{"compound": "BaSrCrTaO6", "space_group": "#216", "system": "P = 6 GPa", "method": "MACE-MPA-0 (machine-learned potential)", "remark": "not the ground state", "lowest Γ-point phonon frequency excluding acoustic modes (imaginary reported as negative) [1/cm]": 25.47}
{"compound": "Zr2PtNiGe2", "space_group": "#160", "method": "HSE06", "lowest Γ-point phonon frequency excluding acoustic modes (imaginary reported as negative) [1/cm]": 105.2}
{"compound": "BaCdPt2Ga", "space_group": "I-4m2", "method": "HSE06", "lowest Γ-point phonon frequency excluding acoustic modes (imaginary reported as negative) [1/cm]": 57.57}
{"compound": "Ge7Sn3", "space_group": "#44", "method": "PET-MAD-S 1.6 (machine-learned potential)", "lowest Γ-point phonon frequency excluding acoustic modes (imaginary reported as negative) [1/cm]": 44.24}
{"compound": "BaGeN2", "space_group": "#129", "method": "SevenNet-0 (machine-learned potential)", "lowest Γ-point phonon frequency excluding acoustic modes (imaginary reported as negative) [1/cm]": 73.93}
{"compound": "CuZn2GaTe4", "space_group": "#121", "system": "(100) in-plane biaxial strain of -0.8%", "method": "PBEsol", "lowest Γ-point phonon frequency excluding acoustic modes (imaginary reported as negative) [1/cm]": 53.56}
{"compound": "Zr2VC3", "space_group": "#164", "method": "PBEsol", "lowest Γ-point phonon frequency excluding acoustic modes (imaginary reported as negative) [1/cm]": 159.2, "ab-plane electron-phonon resistivity at 300 K [μΩ-cm]": 74.97, "c-axis ρ_e-ph at 300 K [μΩ-cm]": 47.61, "electron-phonon mass enhancement parameter λ": 0.743, "electronic mean free path ℓ at 300 K [nm]": 2.351}
{"compound": "HfGeS2", "space_group": "#166", "system": "lattice parameters set to HfSnS2 values", "method": "r²SCAN", "lowest Γ-point phonon frequency excluding acoustic modes (imaginary reported as negative) [1/cm]": -66.54}
{"compound": "SiC2N4", "space_group": "#224", "system": "P = 2 GPa", "method": "PBEsol", "lowest Γ-point phonon frequency excluding acoustic modes (imaginary reported as negative) [1/cm]": -108.9, "orientationally averaged electronic relative permittivity ε_r,∞": 2.618, "n_avg (long-wavelength limit, mean over directions)": 1.618, "n_e − n_o": 0.000}
{"compound": "SrYCuS3", "space_group": "Cmcm", "method": "r²SCAN", "lowest Γ-point phonon frequency excluding acoustic modes (imaginary reported as negative) [1/cm]": 61.48, "orientationally averaged electronic relative permittivity ε_r,∞": 5.979, "n_avg (long-wavelength limit, mean over directions)": 2.445}
{"compound": "CaAuZn2Si", "space_group": "#107", "method": "PBEsol", "lowest Γ-point phonon frequency excluding acoustic modes (imaginary reported as negative) [1/cm]": 83.55}
{"compound": "In2Ga2As3Sb", "space_group": "#156", "system": "P = 1 GPa", "method": "GAM", "lowest Γ-point phonon frequency excluding acoustic modes (imaginary reported as negative) [1/cm]": 30.72}